Relaxed structures from a DFT study of Al on La's site next to a vacancy of O in La2O3 (P-3m1); on the O site with 6 La at a mean 2.73 Å

They can include metastable forms, forms that only their symmetry keeps from distorting, and reference structures, such as a clean host or a free molecule. Many lattices were held, and may come from another functional. Learned potentials proposed many of the starting structures, and made any amorphous part.

A supercell with the defect (1 Al, 47 La and 71 O atoms, charge +1, net moment 1 μB), relaxed in HSE06:
119
Lattice="0 13.6321 0 11.8057 -6.816 0 0 -6.816 -12.254" pbc="T T T"
O 9.857 -10.225 -12.221
O 0.018 -0.021 -12.234
O 11.787 -0.021 -12.234
O 1.949 3.407 -12.221
O 3.593 -6.935 -12.122
O 8.213 -6.935 -12.122
La 5.903 -7.912 -10.784
La 2.009 -1.137 -10.759
La 9.796 -1.137 -10.759
La 11.782 -11.391 -10.73
La 9.881 -7.96 -10.723
La 3.858 -4.631 -10.741
La 7.948 -4.631 -10.741
La 5.903 -1.025 -10.72
La 0.024 2.241 -10.73
La 3.893 2.333 -10.749
La 7.913 2.333 -10.749
La 1.924 5.672 -10.723
O 5.903 -5.634 -10.165
O 7.858 -9.075 -10.06
O 0.087 -2.324 -10.093
O 3.988 -2.311 -10.137
O 7.818 -2.311 -10.137
O 11.718 -2.324 -10.093
O 1.987 1.132 -10.087
O 9.818 1.133 -10.087
O 5.903 1.241 -10.129
O 3.948 4.557 -10.061
O 1.916 -5.67 -10.009
O 9.89 -5.67 -10.009
O 11.785 -11.366 -8.259
O 5.903 -7.893 -8.344
O 3.919 -4.573 -8.303
O 7.887 -4.573 -8.303
O 1.998 -1.143 -8.333
O 5.903 -1.068 -8.307
O 9.808 -1.143 -8.333
O 0.021 2.267 -8.259
O 3.928 2.296 -8.29
O 7.878 2.297 -8.29
O 9.882 -7.957 -8.239
O 1.923 5.675 -8.239
La 5.903 -5.662 -7.655
La 0.045 -2.286 -7.651
La 3.946 -2.291 -7.689
La 7.859 -2.29 -7.689
La 11.761 -2.286 -7.651
La 5.903 1.195 -7.686
La 3.949 4.59 -7.665
La 7.857 4.59 -7.665
La 9.855 -5.678 -7.61
La 1.982 1.118 -7.647
La 9.824 1.119 -7.647
La 1.951 7.955 -7.61
O 5.903 -3.358 -6.163
O 5.903 3.492 -6.166
O 7.84 -6.835 -6.101
O 2.02 -3.363 -6.119
O 9.786 -3.362 -6.119
O 0.076 0.006 -6.069
O 3.906 0.012 -6.141
O 7.899 0.012 -6.14
O 11.729 0.007 -6.068
O 1.99 3.38 -6.062
O 9.815 3.38 -6.062
O 3.966 6.798 -6.101
La 5.903 -1.11 -4.732
La 3.906 2.309 -4.724
La 7.899 2.309 -4.724
La 9.851 -7.95 -4.612
La 3.93 -4.505 -4.571
La 7.876 -4.505 -4.571
La 1.981 -1.126 -4.613
La 9.824 -1.126 -4.613
La 0.044 2.263 -4.574
La 11.761 2.263 -4.574
La 1.955 5.682 -4.612
La 5.903 5.699 -4.61
O 5.902 1.179 -4.155
O 9.838 -5.665 -3.956
O -0.001 4.538 -3.952
O 1.968 7.967 -3.956
O 0 11.354 -3.952
O 4.02 -2.218 -3.917
O 7.786 -2.218 -3.917
O 2.05 1.179 -3.9
O 9.755 1.179 -3.9
O 3.915 4.514 -3.932
O 7.89 4.514 -3.932
O 5.903 7.975 -3.931
Al 5.902 1.191 -2.342
O 1.958 -1.145 -2.206
O 9.848 -1.145 -2.206
O 1.978 5.674 -2.17
O 5.903 5.667 -2.159
O 9.828 5.674 -2.17
O 7.871 -4.483 -2.137
O 5.903 -0.595 -2.108
O 4.368 2.099 -2.096
O 7.436 2.099 -2.096
O 0.034 2.257 -2.147
O 11.771 2.257 -2.147
O 3.934 9.149 -2.137
La 3.915 4.522 -1.56
La 7.89 4.523 -1.56
La 9.844 -5.66 -1.518
La 11.794 -2.274 -1.526
La 3.979 -2.139 -1.507
La 7.826 -2.139 -1.507
La 2.075 1.118 -1.496
La 9.73 1.118 -1.495
La 1.962 7.972 -1.518
La 5.903 7.97 -1.522
La 0.012 11.358 -1.526
O 5.903 -3.165 -0.101
O 2.118 3.32 -0.101
O 9.687 3.32 -0.101
O 3.945 6.818 -0.012
O 7.861 6.818 -0.012
